Relaxed structures from a DFT study of ZrCp(NMe2)3 adsorbed on bare TiN(111), ending in Ti

They can include metastable forms and reference structures, such as a clean host or a free molecule. Learned potentials proposed many of the starting structures, and made any amorphous part.

A slab (C11H23N60O19Ti76Zr, net moment 7.9 μB), relaxed in r2SCAN+rVV10 with the first 76 atoms held:
190
Lattice="13.0203 0 0 -6.5102 11.2759 0 0 0 32" pbc="T T F"
O 1.713 0.198 5
O 6.853 0.791 5
O 11.992 1.385 5
O 4.112 1.978 5
O 9.251 2.572 5
O 1.371 3.165 5
O 6.51 3.759 5
O -1.371 4.352 5
O 3.769 4.946 5
O 8.909 5.539 5
O 1.028 6.133 5
O 6.168 6.726 5
O -1.713 7.319 5
O 3.426 7.913 5
O -4.454 8.506 5
O 0.685 9.1 5
O 5.825 9.693 5
O -2.056 10.287 5
O 3.084 10.88 5
Ti 3.426 0.396 5.95
Ti 8.566 0.989 5.95
Ti 0.685 1.583 5.95
Ti 5.825 2.176 5.95
Ti 10.964 2.769 5.95
Ti 3.084 3.363 5.95
Ti 8.223 3.957 5.95
Ti 0.343 4.55 5.95
Ti 5.482 5.143 5.95
Ti -2.398 5.737 5.95
Ti 2.741 6.33 5.95
Ti 7.881 6.924 5.95
Ti 0 7.517 5.95
Ti 5.14 8.111 5.95
Ti -2.741 8.704 5.95
Ti 2.398 9.298 5.95
Ti -5.482 9.891 5.95
Ti -0.343 10.485 5.95
Ti 4.797 11.078 5.95
N 0 0 7.17
N 5.14 0.594 7.17
N 10.279 1.187 7.17
N 2.398 1.78 7.17
N 7.538 2.374 7.17
N -0.343 2.967 7.17
N 4.797 3.561 7.17
N 9.937 4.154 7.17
N 2.056 4.748 7.17
N 7.195 5.341 7.17
N -0.685 5.935 7.17
N 4.454 6.528 7.17
N -3.426 7.122 7.17
N 1.713 7.715 7.17
N 6.853 8.309 7.17
N -1.028 8.902 7.17
N 4.112 9.495 7.17
N -3.769 10.089 7.17
N 1.371 10.682 7.17
Ti 1.713 0.198 8.389
Ti 6.853 0.791 8.389
Ti 11.992 1.385 8.389
Ti 4.112 1.978 8.389
Ti 9.251 2.572 8.389
Ti 1.371 3.165 8.389
Ti 6.51 3.759 8.389
Ti -1.371 4.352 8.389
Ti 3.769 4.946 8.389
Ti 8.909 5.539 8.389
Ti 1.028 6.133 8.389
Ti 6.168 6.726 8.389
Ti -1.713 7.319 8.389
Ti 3.426 7.913 8.389
Ti -4.454 8.506 8.389
Ti 0.685 9.1 8.389
Ti 5.825 9.693 8.389
Ti -2.056 10.287 8.389
Ti 3.084 10.88 8.389
N 3.426 0.395 9.632
N 8.571 0.992 9.627
N 0.686 1.581 9.629
N 5.823 2.177 9.626
N 10.97 2.768 9.629
N 3.083 3.362 9.626
N 8.223 3.954 9.622
N 0.345 4.545 9.624
N 5.474 5.142 9.622
N -2.402 5.743 9.625
N 2.734 6.331 9.625
N 7.879 6.925 9.626
N -0.001 7.525 9.624
N 5.141 8.11 9.624
N -2.742 8.71 9.63
N 2.402 9.299 9.626
N -5.477 9.893 9.635
N -0.341 10.489 9.622
N 4.799 11.08 9.632
Ti 9.939 4.151 10.84
Ti 7.188 5.338 10.845
Ti -0.669 5.931 10.833
Ti 0.006 -0.001 10.872
Ti 5.145 0.602 10.87
Ti 10.292 1.196 10.88
Ti 2.392 1.778 10.872
Ti 7.536 2.38 10.864
Ti -0.348 2.966 10.884
Ti 4.793 3.562 10.871
Ti 2.057 4.742 10.865
Ti 4.439 6.528 10.855
Ti -3.441 7.145 10.858
Ti 1.705 7.722 10.87
Ti 6.848 8.313 10.861
Ti -1.027 8.913 10.866
Ti 4.122 9.499 10.869
Ti -3.755 10.092 10.884
Ti 1.372 10.687 10.864
N 8.892 5.536 12.042
N 6.157 6.717 12.014
N 1.707 0.197 12.104
N 6.852 0.801 12.072
N 11.984 1.388 12.11
N 4.108 1.982 12.086
N 9.259 2.565 12.086
N 1.375 3.162 12.088
N 6.483 3.762 12.079
N -1.357 4.34 12.063
N 3.769 4.953 12.089
N 1.034 6.135 12.068
N -1.708 7.344 12.062
N 3.433 7.913 12.081
N -4.455 8.496 12.097
N 0.697 9.108 12.072
N 5.828 9.691 12.094
N -2.054 10.294 12.102
N 3.089 10.884 12.085
Ti -2.379 5.717 13.145
Ti 3.422 0.412 13.218
Ti 8.545 0.975 13.194
Ti 0.663 1.605 13.214
Ti 5.83 2.172 13.202
Ti 3.084 3.379 13.213
Ti 8.206 3.961 13.182
Ti 0.343 4.584 13.19
Ti 5.479 5.181 13.212
Ti 2.733 6.34 13.202
Ti -0.033 7.53 13.222
Ti 5.181 8.064 13.218
Ti 2.427 9.286 13.201
Ti -5.474 9.861 13.193
Ti -0.332 10.444 13.185
Ti 4.801 11.075 13.217
Ti 10.917 2.847 13.253
Ti 7.848 6.851 13.264
Ti -2.711 8.689 13.331
H -0.709 5.951 14.136
H -3.381 7.113 14.063
H 6.114 6.754 14.367
C 9.783 4.492 14.797
C -0.972 8.948 14.838
C 8.459 5.245 14.877
H -0.473 9.904 15.182
H -0.304 8.144 15.255
N -2.309 8.869 15.393
H -2.4 10.984 15.592
C 10.02 4.037 16.137
Zr -2.989 6.767 16.105
C -2.701 10.064 16.136
H -0.39 4.658 16.164
C 8.029 5.155 16.228
H 7.461 8.572 16.254
H -3.778 10.087 16.279
H 10.876 3.458 16.456
H 7.12 5.596 16.615
H 0.828 5.815 16.695
C -0.159 5.393 16.937
C 8.98 4.438 16.986
N -1.162 6.431 16.996
H -2.211 10.114 17.118
C 7.605 8.353 17.317
N -4.155 7.684 17.544
H 0.188 7.981 17.53
H 6.748 7.74 17.642
H -0.064 4.862 17.897
C -0.736 7.499 17.886
H 7.549 9.304 17.869
H 8.91 4.217 18.043
H -1.504 8.272 17.976
H -0.536 7.116 18.897
C -4.013 7.289 18.93
H -3.084 6.736 19.09
H 8.174 6.644 19.253
H -4.001 8.165 19.595

A slab (C11H23N60O19Ti76Zr, net moment 5.6 μB), relaxed in rev-vdW-DF2 with the first 76 atoms held:
190
Lattice="13.0385 0 0 -6.5193 11.2917 0 0 0 32.0448" pbc="T T F"
O 1.715 0.198 5.007
O 6.863 0.792 5.007
O 12.009 1.387 5.007
O 4.118 1.981 5.007
O 9.264 2.576 5.007
O 1.373 3.169 5.007
O 6.519 3.764 5.007
O -1.373 4.358 5.007
O 3.774 4.953 5.007
O 8.921 5.547 5.007
O 1.029 6.142 5.007
O 6.177 6.735 5.007
O -1.715 7.329 5.007
O 3.431 7.924 5.007
O -4.46 8.518 5.007
O 0.686 9.113 5.007
O 5.833 9.707 5.007
O -2.059 10.301 5.007
O 3.088 10.895 5.007
Ti 3.431 0.397 5.958
Ti 8.578 0.99 5.958
Ti 0.686 1.585 5.958
Ti 5.833 2.179 5.958
Ti 10.979 2.773 5.958
Ti 3.088 3.368 5.958
Ti 8.234 3.962 5.958
Ti 0.344 4.556 5.958
Ti 5.49 5.15 5.958
Ti -2.401 5.745 5.958
Ti 2.745 6.339 5.958
Ti 7.892 6.934 5.958
Ti 0 7.527 5.958
Ti 5.147 8.122 5.958
Ti -2.745 8.716 5.958
Ti 2.401 9.311 5.958
Ti -5.49 9.905 5.958
Ti -0.344 10.5 5.958
Ti 4.804 11.094 5.958
N 0 0 7.18
N 5.147 0.595 7.18
N 10.293 1.189 7.18
N 2.401 1.782 7.18
N 7.549 2.377 7.18
N -0.344 2.971 7.18
N 4.804 3.566 7.18
N 9.951 4.16 7.18
N 2.059 4.755 7.18
N 7.205 5.348 7.18
N -0.686 5.943 7.18
N 4.46 6.537 7.18
N -3.431 7.132 7.18
N 1.715 7.726 7.18
N 6.863 8.321 7.18
N -1.029 8.915 7.18
N 4.118 9.508 7.18
N -3.774 10.103 7.18
N 1.373 10.697 7.18
Ti 1.715 0.198 8.401
Ti 6.863 0.792 8.401
Ti 12.009 1.387 8.401
Ti 4.118 1.981 8.401
Ti 9.264 2.576 8.401
Ti 1.373 3.169 8.401
Ti 6.519 3.764 8.401
Ti -1.373 4.358 8.401
Ti 3.774 4.953 8.401
Ti 8.921 5.547 8.401
Ti 1.029 6.142 8.401
Ti 6.177 6.735 8.401
Ti -1.715 7.329 8.401
Ti 3.431 7.924 8.401
Ti -4.46 8.518 8.401
Ti 0.686 9.113 8.401
Ti 5.833 9.707 8.401
Ti -2.059 10.301 8.401
Ti 3.088 10.895 8.401
N 3.433 0.397 9.637
N 8.577 0.991 9.642
N 0.685 1.583 9.638
N 5.831 2.182 9.637
N 10.978 2.776 9.635
N 3.086 3.366 9.638
N 8.232 3.964 9.636
N 0.344 4.555 9.636
N 5.488 5.154 9.638
N -2.402 5.745 9.636
N 2.746 6.34 9.643
N 7.894 6.935 9.636
N 0 7.526 9.635
N 5.146 8.123 9.637
N -2.744 8.719 9.635
N 2.403 9.312 9.637
N -5.491 9.906 9.643
N -0.341 10.501 9.636
N 4.803 11.094 9.637
Ti 13.032 0.008 10.882
Ti 5.151 0.597 10.88
Ti 10.301 1.197 10.871
Ti 2.4 1.779 10.882
Ti 7.549 2.382 10.873
Ti -0.346 2.962 10.881
Ti 4.799 3.571 10.881
Ti 9.946 4.161 10.878
Ti 2.054 4.757 10.876
Ti 7.196 5.357 10.881
Ti -0.682 5.941 10.877
Ti 4.472 6.541 10.887
Ti -3.432 7.138 10.876
Ti 1.708 7.731 10.866
Ti 6.859 8.313 10.867
Ti -1.02 8.92 10.877
Ti 4.12 9.511 10.882
Ti -3.775 10.102 10.875
Ti 1.366 10.691 10.879
N 1.715 0.193 12.107
N 6.866 0.795 12.103
N 4.116 1.982 12.108
N 9.258 2.577 12.105
N 1.368 3.161 12.105
N 6.511 3.773 12.105
N -1.376 4.356 12.103
N 3.77 4.956 12.108
N 8.923 5.55 12.1
N 1.032 6.136 12.108
N -1.716 7.329 12.098
N 3.425 7.922 12.091
N -4.457 8.522 12.108
N 5.834 9.708 12.096
N -2.05 10.303 12.102
N 3.083 10.906 12.079
N 12.006 1.389 12.155
N 6.173 6.741 12.158
N 0.688 9.113 12.154
Ti 3.446 0.392 13.215
Ti 8.563 1.004 13.183
Ti 0.708 1.581 13.228
Ti 5.832 2.189 13.216
Ti 10.958 2.799 13.207
Ti 3.08 3.36 13.219
Ti 8.219 3.972 13.21
Ti 0.339 4.533 13.209
Ti 5.481 5.134 13.233
Ti -2.399 5.746 13.215
Ti 2.743 6.322 13.185
Ti 7.924 6.933 13.191
Ti -0.014 7.497 13.19
Ti -2.72 8.725 13.209
Ti 2.452 9.319 13.24
Ti -5.47 9.905 13.178
Ti -0.353 10.521 13.23
Ti 5.122 8.166 13.257
Ti 4.769 11.066 13.25
H 7.72 7.327 15.23
H 0.356 7.522 15.224
H 0.118 1.715 15.264
H 10.993 2.487 15.318
H 2.13 6.949 15.273
N 1.88 9.084 15.322
H 7.35 9.148 15.251
H -0.147 9.806 15.261
N 11.476 0.371 15.35
H 5.965 5.754 15.379
N 5.611 7.873 15.37
H 9.569 1.341 15.482
H -5.987 11.235 15.528
C 1.411 7.736 15.599
C 7.019 8.143 15.604
H 1.143 11.06 15.64
C -0.202 0.732 15.748
C 10.632 1.495 15.742
Zr 4.096 9.555 15.825
C 0.845 10.012 15.784
H 4.29 6.268 15.853
C 5.351 6.537 15.919
H 1.262 7.528 16.682
H 7.294 8.143 16.683
H -0.107 0.995 16.821
H 10.671 1.708 16.833
H 0.568 9.869 16.848
H 5.689 6.441 16.972
H 9.127 0.129 18.078
C 2.864 9.197 18.126
C 3.267 10.555 18.09
H 11.824 0.176 18.221
H 4.025 7.301 18.242
C 4.016 8.386 18.174
H 1.839 8.84 18.154
C 5.151 9.246 18.198
C 4.685 10.578 18.16
H 6.19 8.938 18.294

A slab (C11H23N60O19Ti76Zr, net moment 7.5 μB), relaxed in vdW-DF2 with the first 76 atoms held:
190
Lattice="13.3432 0 0 -6.6716 11.5556 0 0 0 32.7936" pbc="T T F"
O 1.756 0.203 5.124
O 7.023 0.811 5.124
O 12.289 1.419 5.124
O 4.214 2.027 5.124
O 9.48 2.636 5.124
O 1.405 3.243 5.124
O 6.671 3.852 5.124
O -1.405 4.46 5.124
O 3.862 5.069 5.124
O 9.13 5.676 5.124
O 1.054 6.285 5.124
O 6.321 6.893 5.124
O -1.756 7.5 5.124
O 3.511 8.109 5.124
O -4.564 8.717 5.124
O 0.702 9.326 5.124
O 5.97 9.933 5.124
O -2.107 10.542 5.124
O 3.16 11.15 5.124
Ti 3.511 0.406 6.098
Ti 8.778 1.014 6.098
Ti 0.702 1.622 6.098
Ti 5.97 2.23 6.098
Ti 11.236 2.838 6.098
Ti 3.16 3.446 6.098
Ti 8.427 4.055 6.098
Ti 0.351 4.663 6.098
Ti 5.618 5.271 6.098
Ti -2.457 5.879 6.098
Ti 2.809 6.487 6.098
Ti 8.076 7.096 6.098
Ti 0 7.703 6.098
Ti 5.267 8.312 6.098
Ti -2.809 8.92 6.098
Ti 2.458 9.529 6.098
Ti -5.618 10.136 6.098
Ti -0.352 10.745 6.098
Ti 4.916 11.353 6.098
N 0 0 7.348
N 5.268 0.609 7.348
N 10.534 1.216 7.348
N 2.458 1.824 7.348
N 7.725 2.433 7.348
N -0.352 3.041 7.348
N 4.916 3.649 7.348
N 10.183 4.257 7.348
N 2.107 4.866 7.348
N 7.373 5.473 7.348
N -0.702 6.082 7.348
N 4.564 6.69 7.348
N -3.511 7.299 7.348
N 1.756 7.906 7.348
N 7.023 8.515 7.348
N -1.054 9.123 7.348
N 4.214 9.73 7.348
N -3.862 10.339 7.348
N 1.405 10.947 7.348
Ti 1.756 0.203 8.597
Ti 7.023 0.811 8.597
Ti 12.289 1.419 8.597
Ti 4.214 2.027 8.597
Ti 9.48 2.636 8.597
Ti 1.405 3.243 8.597
Ti 6.671 3.852 8.597
Ti -1.405 4.46 8.597
Ti 3.862 5.069 8.597
Ti 9.13 5.676 8.597
Ti 1.054 6.285 8.597
Ti 6.321 6.893 8.597
Ti -1.756 7.5 8.597
Ti 3.511 8.109 8.597
Ti -4.564 8.717 8.597
Ti 0.702 9.326 8.597
Ti 5.97 9.933 8.597
Ti -2.107 10.542 8.597
Ti 3.16 11.15 8.597
N 3.512 0.405 9.853
N 8.781 1.011 9.864
N 0.698 1.617 9.859
N 5.97 2.232 9.853
N 11.233 2.835 9.86
N 3.159 3.447 9.853
N 8.425 4.057 9.856
N 0.35 4.661 9.855
N 5.616 5.278 9.859
N -2.458 5.88 9.855
N 2.811 6.492 9.865
N 8.075 7.1 9.86
N 0.004 7.704 9.86
N 5.264 8.316 9.867
N -2.807 8.922 9.856
N 2.463 9.529 9.867
N -5.623 10.136 9.865
N -0.345 10.744 9.858
N 4.913 11.348 9.867
Ti 13.327 0.012 11.137
Ti 5.273 0.612 11.121
Ti 10.551 1.217 11.137
Ti 2.456 1.818 11.122
Ti 7.724 2.434 11.116
Ti -0.357 3.031 11.127
Ti 4.911 3.656 11.122
Ti 10.178 4.258 11.125
Ti 2.105 4.867 11.115
Ti 7.368 5.483 11.129
Ti -0.699 6.079 11.125
Ti 4.583 6.699 11.139
Ti -3.51 7.304 11.126
Ti 1.748 7.923 11.135
Ti 7.012 8.501 11.139
Ti -1.043 9.126 11.128
Ti -3.864 10.342 11.116
Ti 1.401 10.931 11.136
Ti 4.216 9.729 11.169
N 1.753 0.201 12.378
N 7.025 0.812 12.376
N 4.213 2.028 12.374
N 9.478 2.635 12.376
N 1.404 3.24 12.373
N 6.668 3.854 12.374
N -1.408 4.459 12.378
N 3.861 5.071 12.376
N 9.13 5.68 12.379
N 1.055 6.284 12.379
N -1.756 7.5 12.378
N 3.511 8.11 12.393
N -4.565 8.72 12.376
N 5.966 9.934 12.396
N -2.104 10.544 12.374
N 3.158 11.151 12.386
N 12.286 1.415 12.458
N 6.318 6.898 12.455
N 0.705 9.326 12.458
Ti 3.523 0.408 13.514
Ti 8.76 1.038 13.478
Ti 0.74 1.642 13.509
Ti 5.964 2.236 13.516
Ti 11.222 2.88 13.512
Ti 3.159 3.436 13.516
Ti 8.419 4.056 13.517
Ti 0.351 4.651 13.513
Ti 5.618 5.23 13.514
Ti -2.458 5.878 13.527
Ti 2.801 6.455 13.471
Ti 8.117 7.082 13.513
Ti -0.034 7.669 13.507
Ti -2.804 8.926 13.516
Ti -5.586 10.135 13.473
Ti -0.386 10.771 13.514
Ti 5.24 8.346 13.635
Ti 2.504 9.539 13.616
Ti 4.887 11.311 13.623
H 0.311 1.382 15.734
H 0.315 7.978 15.699
N 11.81 0.256 15.82
H 11.39 2.377 15.804
H 5.618 5.758 15.805
H 7.614 7.255 15.815
N 1.925 9.422 15.803
H 0.012 10.43 15.782
H 1.953 7.283 15.948
N 5.558 7.918 15.856
H -6.165 11.175 15.993
H 9.979 1.33 16.119
H 4.009 6.456 16.132
H 7.395 8.995 16.132
H 1.417 11.479 16.126
C -0.123 0.478 16.226
C 1.31 8.129 16.189
C 11.047 1.44 16.301
C 5.075 6.588 16.313
C 6.968 8.01 16.318
Zr 4.185 9.738 16.296
C 1.004 10.485 16.289
H -0.016 0.696 17.298
H 1.066 8.073 17.259
H 11.202 1.629 17.372
H 5.271 6.423 17.382
H 7.067 7.782 17.389
H 0.765 10.375 17.356
H 9.41 0.075 18.689
C 2.975 9.408 18.745
C 3.387 10.768 18.693
H 12.096 0.111 18.814
C 4.129 8.592 18.792
H 1.958 9.059 18.791
C 5.271 9.449 18.8
C 4.808 10.786 18.757
H 4.136 7.517 18.881
H 6.299 9.14 18.896

A slab (C11H23N60O19Ti76Zr, net moment 3.5 μB), relaxed in rev-vdW-DF2 with the first 76 atoms held:
190
Lattice="13.0385 0 0 -6.5193 11.2917 0 0 0 32.0448" pbc="T T F"
O 1.715 0.198 5.007
O 6.863 0.792 5.007
O 12.009 1.387 5.007
O 4.118 1.981 5.007
O 9.264 2.576 5.007
O 1.373 3.169 5.007
O 6.519 3.764 5.007
O -1.373 4.358 5.007
O 3.774 4.953 5.007
O 8.921 5.547 5.007
O 1.029 6.142 5.007
O 6.177 6.735 5.007
O -1.715 7.329 5.007
O 3.431 7.924 5.007
O -4.46 8.518 5.007
O 0.686 9.113 5.007
O 5.833 9.707 5.007
O -2.059 10.301 5.007
O 3.088 10.895 5.007
Ti 3.431 0.397 5.958
Ti 8.578 0.99 5.958
Ti 0.686 1.585 5.958
Ti 5.833 2.179 5.958
Ti 10.979 2.773 5.958
Ti 3.088 3.368 5.958
Ti 8.234 3.962 5.958
Ti 0.344 4.556 5.958
Ti 5.49 5.15 5.958
Ti -2.401 5.745 5.958
Ti 2.745 6.339 5.958
Ti 7.892 6.934 5.958
Ti 0 7.527 5.958
Ti 5.147 8.122 5.958
Ti -2.745 8.716 5.958
Ti 2.401 9.311 5.958
Ti -5.49 9.905 5.958
Ti -0.344 10.5 5.958
Ti 4.804 11.094 5.958
N 0 0 7.18
N 5.147 0.595 7.18
N 10.293 1.189 7.18
N 2.401 1.782 7.18
N 7.549 2.377 7.18
N -0.344 2.971 7.18
N 4.804 3.566 7.18
N 9.951 4.16 7.18
N 2.059 4.755 7.18
N 7.205 5.348 7.18
N -0.686 5.943 7.18
N 4.46 6.537 7.18
N -3.431 7.132 7.18
N 1.715 7.726 7.18
N 6.863 8.321 7.18
N -1.029 8.915 7.18
N 4.118 9.508 7.18
N -3.774 10.103 7.18
N 1.373 10.697 7.18
Ti 1.715 0.198 8.401
Ti 6.863 0.792 8.401
Ti 12.009 1.387 8.401
Ti 4.118 1.981 8.401
Ti 9.264 2.576 8.401
Ti 1.373 3.169 8.401
Ti 6.519 3.764 8.401
Ti -1.373 4.358 8.401
Ti 3.774 4.953 8.401
Ti 8.921 5.547 8.401
Ti 1.029 6.142 8.401
Ti 6.177 6.735 8.401
Ti -1.715 7.329 8.401
Ti 3.431 7.924 8.401
Ti -4.46 8.518 8.401
Ti 0.686 9.113 8.401
Ti 5.833 9.707 8.401
Ti -2.059 10.301 8.401
Ti 3.088 10.895 8.401
N 3.43 0.395 9.643
N 8.583 0.995 9.639
N 0.687 1.583 9.642
N 5.831 2.181 9.638
N 10.985 2.771 9.641
N 3.087 3.366 9.637
N 8.236 3.96 9.633
N 0.345 4.551 9.638
N 5.481 5.149 9.635
N -2.405 5.751 9.637
N 2.736 6.339 9.636
N 7.891 6.934 9.639
N 0 7.534 9.637
N 5.148 8.121 9.636
N -2.746 8.723 9.642
N 2.405 9.312 9.638
N -5.485 9.906 9.646
N -0.342 10.505 9.632
N 4.807 11.096 9.642
Ti 5.15 0.602 10.882
Ti 10.307 1.194 10.892
Ti 2.397 1.779 10.887
Ti 7.545 2.385 10.876
Ti -0.346 2.968 10.896
Ti 4.798 3.568 10.883
Ti 9.953 4.158 10.853
Ti 2.061 4.747 10.878
Ti 7.197 5.34 10.86
Ti -0.67 5.94 10.85
Ti 4.442 6.536 10.869
Ti -3.446 7.153 10.872
Ti 1.709 7.732 10.882
Ti 6.858 8.328 10.873
Ti -1.028 8.928 10.875
Ti 4.127 9.511 10.88
Ti -3.763 10.105 10.895
Ti 1.376 10.704 10.874
Ti -6.513 11.289 10.885
N 6.168 6.727 12.032
N 1.711 0.195 12.131
N 6.864 0.803 12.101
N 12.002 1.395 12.139
N 4.114 1.982 12.116
N 9.271 2.567 12.101
N 1.375 3.164 12.118
N 6.494 3.766 12.114
N -1.359 4.344 12.085
N 3.774 4.958 12.12
N 8.905 5.543 12.059
N 1.036 6.147 12.095
N -1.711 7.353 12.076
N 3.437 7.922 12.111
N -4.464 8.511 12.122
N 0.7 9.12 12.093
N 5.838 9.706 12.125
N -2.062 10.312 12.125
N 3.093 10.898 12.112
Ti 3.424 0.41 13.228
Ti 8.563 0.983 13.204
Ti 0.67 1.6 13.221
Ti 5.837 2.172 13.208
Ti 3.086 3.379 13.219
Ti 8.23 3.971 13.193
Ti 0.339 4.598 13.203
Ti 5.494 5.196 13.222
Ti -2.385 5.728 13.164
Ti 2.735 6.346 13.208
Ti -0.044 7.545 13.236
Ti 5.19 8.073 13.221
Ti 2.427 9.301 13.2
Ti -5.48 9.881 13.205
Ti -0.338 10.455 13.191
Ti 4.808 11.098 13.221
Ti 10.919 2.855 13.267
Ti 7.866 6.862 13.27
Ti -2.709 8.695 13.33
H -3.391 7.124 14.088
H -0.713 5.959 14.169
H 6.125 6.774 14.388
C 9.785 4.498 14.818
C 8.457 5.25 14.898
C -0.983 8.968 14.851
H -0.474 9.934 15.187
H -0.313 8.153 15.272
N -2.323 8.899 15.407
H -2.414 11.029 15.564
Zr -3.013 6.792 16.12
C -2.72 10.11 16.129
C 10.027 4.048 16.163
H -0.401 4.682 16.2
H 7.436 8.566 16.202
C 8.029 5.17 16.255
H -3.805 10.138 16.271
H 10.889 3.464 16.485
H 7.107 5.605 16.641
H 0.821 5.836 16.767
C 8.988 4.457 17.018
C -0.181 5.417 16.988
N -1.182 6.464 17.031
H -2.225 10.185 17.118
C 7.569 8.378 17.281
N -4.207 7.718 17.545
H 6.703 7.77 17.618
H 0.184 8.009 17.578
H 7.505 9.354 17.805
C -0.759 7.537 17.924
H -0.109 4.877 17.955
H -1.523 8.327 17.996
H 8.92 4.239 18.083
H -0.578 7.157 18.949
C -4.07 7.376 18.948
H -3.135 6.828 19.137
H 8.128 6.737 19.296
H -4.066 8.284 19.585

A slab (C11H23N60O19Ti76Zr, net moment 3.3 μB), relaxed in vdW-DF2 with the first 76 atoms held:
190
Lattice="13.3432 0 0 -6.6716 11.5556 0 0 0 32.7936" pbc="T T F"
O 1.756 0.203 5.124
O 7.023 0.811 5.124
O 12.289 1.419 5.124
O 4.214 2.027 5.124
O 9.48 2.636 5.124
O 1.405 3.243 5.124
O 6.671 3.852 5.124
O -1.405 4.46 5.124
O 3.862 5.069 5.124
O 9.13 5.676 5.124
O 1.054 6.285 5.124
O 6.321 6.893 5.124
O -1.756 7.5 5.124
O 3.511 8.109 5.124
O -4.564 8.717 5.124
O 0.702 9.326 5.124
O 5.97 9.933 5.124
O -2.107 10.542 5.124
O 3.16 11.15 5.124
Ti 3.511 0.406 6.098
Ti 8.778 1.014 6.098
Ti 0.702 1.622 6.098
Ti 5.97 2.23 6.098
Ti 11.236 2.838 6.098
Ti 3.16 3.446 6.098
Ti 8.427 4.055 6.098
Ti 0.351 4.663 6.098
Ti 5.618 5.271 6.098
Ti -2.457 5.879 6.098
Ti 2.809 6.487 6.098
Ti 8.076 7.096 6.098
Ti 0 7.703 6.098
Ti 5.267 8.312 6.098
Ti -2.809 8.92 6.098
Ti 2.458 9.529 6.098
Ti -5.618 10.136 6.098
Ti -0.352 10.745 6.098
Ti 4.916 11.353 6.098
N 0 0 7.348
N 5.268 0.609 7.348
N 10.534 1.216 7.348
N 2.458 1.824 7.348
N 7.725 2.433 7.348
N -0.352 3.041 7.348
N 4.916 3.649 7.348
N 10.183 4.257 7.348
N 2.107 4.866 7.348
N 7.373 5.473 7.348
N -0.702 6.082 7.348
N 4.564 6.69 7.348
N -3.511 7.299 7.348
N 1.756 7.906 7.348
N 7.023 8.515 7.348
N -1.054 9.123 7.348
N 4.214 9.73 7.348
N -3.862 10.339 7.348
N 1.405 10.947 7.348
Ti 1.756 0.203 8.597
Ti 7.023 0.811 8.597
Ti 12.289 1.419 8.597
Ti 4.214 2.027 8.597
Ti 9.48 2.636 8.597
Ti 1.405 3.243 8.597
Ti 6.671 3.852 8.597
Ti -1.405 4.46 8.597
Ti 3.862 5.069 8.597
Ti 9.13 5.676 8.597
Ti 1.054 6.285 8.597
Ti 6.321 6.893 8.597
Ti -1.756 7.5 8.597
Ti 3.511 8.109 8.597
Ti -4.564 8.717 8.597
Ti 0.702 9.326 8.597
Ti 5.97 9.933 8.597
Ti -2.107 10.542 8.597
Ti 3.16 11.15 8.597
N 3.511 0.404 9.864
N 8.782 1.016 9.86
N 0.702 1.621 9.862
N 5.968 2.231 9.86
N 11.24 2.838 9.864
N 3.16 3.446 9.857
N 8.428 4.053 9.858
N 0.352 4.659 9.858
N 5.613 5.27 9.856
N -2.462 5.885 9.862
N 2.801 6.489 9.857
N 8.078 7.096 9.864
N -0.003 7.711 9.861
N 5.269 8.311 9.857
N -2.81 8.924 9.868
N 2.461 9.529 9.859
N -5.612 10.136 9.868
N -0.351 10.747 9.857
N 4.919 11.355 9.863
Ti 5.274 0.616 11.132
Ti 10.548 1.221 11.144
Ti 2.453 1.823 11.131
Ti 7.724 2.439 11.127
Ti -0.359 3.041 11.15
Ti 4.914 3.653 11.134
Ti 10.186 4.257 11.11
Ti 2.11 4.86 11.126
Ti 7.369 5.468 11.117
Ti -0.685 6.078 11.095
Ti 4.547 6.69 11.118
Ti -3.529 7.325 11.137
Ti 1.744 7.914 11.133
Ti 7.017 8.521 11.124
Ti -1.058 9.133 11.141
Ti 4.226 9.731 11.13
Ti -3.847 10.342 11.144
Ti 1.406 10.951 11.125
Ti -6.663 11.553 11.131
N 9.117 5.672 12.35
N 6.313 6.885 12.304
N 1.749 0.202 12.407
N 7.023 0.82 12.383
N 12.284 1.423 12.417
N 4.21 2.033 12.392
N 9.487 2.627 12.388
N 1.408 3.236 12.394
N 6.643 3.855 12.398
N -1.39 4.441 12.372
N 3.862 5.074 12.395
N 1.062 6.289 12.371
N -1.752 7.529 12.37
N 3.52 8.109 12.389
N -4.57 8.707 12.406
N 0.714 9.337 12.384
N 5.974 9.931 12.405
N -2.109 10.553 12.417
N 3.166 11.152 12.393
Ti 3.497 0.429 13.518
Ti 8.761 1.001 13.51
Ti 0.684 1.639 13.524
Ti 5.972 2.224 13.512
Ti 3.156 3.461 13.526
Ti 8.409 4.057 13.509
Ti 0.358 4.7 13.504
Ti 5.608 5.324 13.532
Ti -2.425 5.854 13.471
Ti 2.801 6.495 13.511
Ti -0.03 7.715 13.546
Ti 5.317 8.253 13.538
Ti 2.492 9.516 13.505
Ti -5.604 10.107 13.502
Ti -0.342 10.709 13.509
Ti 4.921 11.353 13.527
Ti 11.184 2.898 13.573
Ti 8.037 7.009 13.605
Ti -2.787 8.914 13.674
H -3.454 7.286 14.428
H -0.707 6.087 14.464
H 6.232 6.911 14.709
C 9.999 4.635 15.163
C -1.008 9.168 15.239
C 8.642 5.345 15.263
H -0.523 10.126 15.567
H -0.348 8.376 15.664
N -2.377 9.088 15.787
H -2.473 11.214 16.069
C 10.236 4.121 16.49
Zr -3.113 6.956 16.525
C 8.202 5.182 16.612
H 7.619 8.731 16.617
C -2.751 10.284 16.592
H -0.509 4.841 16.708
H 11.102 3.55 16.795
H -3.823 10.3 16.765
H 7.274 5.569 17.011
H 0.708 5.972 17.294
C 9.174 4.461 17.355
C -0.291 5.561 17.495
N -1.297 6.634 17.531
H -2.233 10.293 17.56
C 7.716 8.512 17.683
N -4.35 7.842 17.971
H 6.854 7.889 17.973
H 0.084 8.162 18.113
H 7.637 9.463 18.231
H 9.099 4.189 18.399
H -0.243 5.024 18.454
C -0.852 7.698 18.457
H -1.603 8.483 18.554
C -4.251 7.5 19.399
H -0.667 7.288 19.461
H -3.32 6.972 19.612
H 8.257 6.853 19.713
H -4.283 8.404 20.023
